We ran r2SCAN, harmonic on CoNiBe3 in I4mm (element: Ni) and found that its minimum optical phonon frequency at q = 0 (r2SCAN, imaginary given as negative) is 192 cm-1, its r2SCAN frequency of the highest-lying Γ phonon before the LO-TO correction is 614 cm-1, its DFT (r2SCAN) frequency of the lowest-lying period-doubling lattice mode (imaginary taken as negative) is 130 cm-1, its softest unstable phonon frequency calculated with the r2SCAN functional (negative, or 0 if there is none) is 0 cm-1, its maximum phonon wavenumber at the r2SCAN level is 623 cm-1 and its mean phonon wavenumber at the r²SCAN level is 392 cm-1. We ran r2SCAN+rVV10, harmonic on Li6HgBi in R-3m and found that its minimum optical phonon frequency at q = 0 (r2SCAN, imaginary given as negative) is 49 cm-1, its r2SCAN frequency of the highest-lying Γ phonon before the LO-TO correction is 364 cm-1, its DFT (r2SCAN) frequency of the lowest-lying period-doubling lattice mode (imaginary taken as negative) is 34 cm-1, its softest unstable phonon frequency calculated with the r2SCAN functional (negative, or 0 if there is none) is 0 cm-1, its maximum phonon wavenumber at the r2SCAN level is 394 cm-1 and its mean phonon wavenumber at the r²SCAN level is 221 cm-1. We ran r2SCAN, harmonic on K2SnF6 in P31c and found that its minimum optical phonon frequency at q = 0 (r2SCAN, imaginary given as negative) is 42 cm-1, its r2SCAN frequency of the highest-lying Γ phonon before the LO-TO correction is 578 cm-1, its DFT (r2SCAN) frequency of the lowest-lying period-doubling lattice mode (imaginary taken as negative) is 27 cm-1, its softest unstable phonon frequency calculated with the r2SCAN functional (negative, or 0 if there is none) is 0 cm-1, its maximum phonon wavenumber at the r2SCAN level is 592 cm-1 and its mean phonon wavenumber at the r²SCAN level is 234 cm-1. We ran r2SCAN+rVV10, harmonic on LiSn2As3O12 in Cmm2 (element: Sn) and found that its minimum optical phonon frequency at q = 0 (r2SCAN, imaginary given as negative) is 100 cm-1, its r2SCAN frequency of the highest-lying Γ phonon before the LO-TO correction is 842 cm-1, its DFT (r2SCAN) frequency of the lowest-lying period-doubling lattice mode (imaginary taken as negative) is 60 cm-1, its softest unstable phonon frequency calculated with the r2SCAN functional (negative, or 0 if there is none) is 0 cm-1, its maximum phonon wavenumber at the r2SCAN level is 870 cm-1 and its mean phonon wavenumber at the r²SCAN level is 423 cm-1. When TeCl3F3 in R3 (element: Cl) is calculated with r2SCAN+D4, harmonic, the minimum optical phonon frequency at q = 0 (r2SCAN, imaginary given as negative) is 51 cm-1, the r2SCAN frequency of the highest-lying Γ phonon before the LO-TO correction is 642 cm-1, the DFT (r2SCAN) frequency of the lowest-lying period-doubling lattice mode (imaginary taken as negative) is 16 cm-1, the softest unstable phonon frequency calculated with the r2SCAN functional (negative, or 0 if there is none) is 0 cm-1, the maximum phonon wavenumber at the r2SCAN level is 667 cm-1 and the mean phonon wavenumber at the r²SCAN level is 247 cm-1. When Sr2Be5P7 in P-4m2 (element: Sr) is calculated with r2SCAN, harmonic, the minimum optical phonon frequency at q = 0 (r2SCAN, imaginary given as negative) is 42 cm-1, the r2SCAN frequency of the highest-lying Γ phonon before the LO-TO correction is 582 cm-1, the DFT (r2SCAN) frequency of the lowest-lying period-doubling lattice mode (imaginary taken as negative) is -40 cm-1, the softest unstable phonon frequency calculated with the r2SCAN functional (negative, or 0 if there is none) is -40 cm-1 and the maximum phonon wavenumber at the r2SCAN level is 585 cm-1. When SrIrSi in P2_13 is calculated with r2SCAN, harmonic, the minimum optical phonon frequency at q = 0 (r2SCAN, imaginary given as negative) is 55 cm-1, the r2SCAN frequency of the highest-lying Γ phonon before the LO-TO correction is 393 cm-1, the DFT (r2SCAN) frequency of the lowest-lying period-doubling lattice mode (imaginary taken as negative) is 37 cm-1, the softest unstable phonon frequency calculated with the r2SCAN functional (negative, or 0 if there is none) is 0 cm-1, the maximum phonon wavenumber at the r2SCAN level is 396 cm-1 and the mean phonon wavenumber at the r²SCAN level is 166 cm-1. When RbKPtP2 in Cmcm (element: Rb) is calculated with r2SCAN+rVV10, harmonic, the minimum optical phonon frequency at q = 0 (r2SCAN, imaginary given as negative) is 41 cm-1, the r2SCAN frequency of the highest-lying Γ phonon before the LO-TO correction is 507 cm-1, the DFT (r2SCAN) frequency of the lowest-lying period-doubling lattice mode (imaginary taken as negative) is 32 cm-1, the softest unstable phonon frequency calculated with the r2SCAN functional (negative, or 0 if there is none) is 0 cm-1, the maximum phonon wavenumber at the r2SCAN level is 508 cm-1 and the mean phonon wavenumber at the r²SCAN level is 157 cm-1.